crystal; space group; case; functional; remark; result
Be₄S₃O; Amm2, No. 38; -; PBEsol; -; electron effective mass 0.52 m_e
Cd₅Hg₂S₆Se; Imm2, No. 44; -; PBEsol; -; volume 25 Å³/atom
BaAg2SnS4; I222; -3.6% uniaxial strain along [010]; r2SCAN; -; lowest optical phonon at the zone centre (negative if imaginary) 47.95 cm⁻¹
BaNi₃; R3̄m, No. 166; ε_[0001] = -1%, uniaxial; PBEsol; -; volume 19 Å³/atom
ordered Si₀.₅Sn₀.₅; P6̄m2, No. 187; under 1 GPa pressure; LDA; -; calculated band gap 0.2 eV
Pd₂InSn; P4/mmm, No. 123; -; HSE06; -; "elastic constant C33 148.2 GPa; elastic constant C44 29.62 GPa; Poisson's ratio (Hill average) 0.403; longitudinal speed of sound in a polycrystal 3.838 km/s; transverse speed of sound in a polycrystal 1.550 km/s; elastic Debye temperature 199.7 K"
LiZn₂GaS₄; I4̄2m, No. 121; -; PBEsol+D3; -; calculated band gap 2.5 eV
Cd₄SSe₂Te; P4̄m2, No. 115; -; HISS+SOC; -; calculated band gap 1.5 eV
In₄NSb₃; P3m1, No. 156; -; r2SCAN; -; lowest optical phonon at the zone centre (negative if imaginary) 25.32 cm⁻¹
In₃Ga₃Al₂Sb₈; R3m, No. 160; -; PET-OMAD-S (machine-learned potential); without LO-TO splitting; highest zone-center phonon 314 cm-1
BaCaGe4O10; P1; -; r2SCAN+D3(BJ); -; "mean electronic relative permittivity 3.679; long-wavelength refractive index (mean over directions) 1.918"
MgYCu₂; Fm3̄m, No. 225; -; HISS; -; "density of states within about 0.2 eV of the Fermi level 0.685 states/eV per atom; mean Fermi velocity 5.646 10⁵ m/s; shear modulus (Hill average) 14.69 GPa; Young's modulus (Hill average) 41.10 GPa; elastic constant C11 95.75 GPa; elastic constant C12 53.71 GPa"
Mg₂LaPt₂; I4/mmm, No. 139; -; r2SCAN; -; "density of states within about 0.2 eV of the Fermi level 0.421 states/eV per atom; Drude plasma energy (mean over directions) 4.942 eV; Drude plasma energy (in the basal plane) 4.606 eV; Drude plasma energy (along c) 5.553 eV; resistivity times mean free path, ρλ (mean over directions) 14.51 10⁻¹⁶ Ω m²; resistivity times mean free path, ρλ (in the basal plane) 16.30 10⁻¹⁶ Ω m²"
Na₈Se₃O; Pm3̄m, No. 221; -; LDA; -; bulk modulus 32 GPa
LaAgGa₂; R3̄m, No. 166; -; AM05; -; volume 22 Å³/atom
Sc₂NbVO₇; Cm, No. 8; -; r2SCAN; -; "mean distance from V to its 4 nearest neighbours 1.893 Å; mean distance from Nb to its 4 nearest neighbours 1.873 Å"
Zn₂SiSeS₃; P1, No. 1; -; r2SCAN; doubtful; hole mass (harmonic mean over directions) 0.713 m_e
Sc₃Co₂Ga; P4/mmm, No. 123; -; PBEsol; -; volume 16 Å³/atom
NbAu₂; Immm, No. 71; -; r2SCAN; without LO-TO splitting; highest zone-center phonon 170 cm-1
Al4N3P; Pm; -; HSE06; -; calculated band gap 1.4 eV
Ni₂AgZn; Fm3̄m, No. 225; under 16 GPa pressure; HSE06; without LO-TO splitting; highest zone-center phonon 272 cm-1
WPt₂Ni; I4̄m2, No. 119; -; HSE06; -; calculated band gap 0.0 eV
VNi₂Si₂; I4/mmm, No. 139; -; PET-OMat-S (machine-learned potential); -; "elastic constant C44 50.95 GPa; Poisson's ratio (Hill average) 0.376"
Ir2Al3; P-3m1; -; r2SCAN; -; density of states within about 0.2 eV of the Fermi level 0.502 states/eV per atom